Computed values

Ga2 Ti1 (space group No. 141) | PET-MAD-S 1.6 (machine-learned potential) | ΔEf -0.49 eV per atom